Calculated properties

Compound & Symmetry & Case & Method & Largest paramagnetic-state d-shell local moment at long times [μB] & Largest equal-time local magnetic moment of any d shell [μB] & Quasiparticle mass renormalization \\
\hline
VW$_{2}$Si$_{6}$(110) slab & I4/mmm, #139 & slab thickness = 6.7 Å & PBEsol+DMFT & 0.954 & 2.097 & 1.256 \\